DFT results

## Zr3Co (I-42m)
r²SCAN results
net magnetic moment μ: 0.00 Bohr magnetons per atom

## PdP4 (P21/c)
r²SCAN results
orbital-resolved DOS at EF for Pd 4d (eV⁻¹ per Pd atom): 0.62
orbital-resolved DOS at EF for P 3p (eV⁻¹ per P atom): 0.30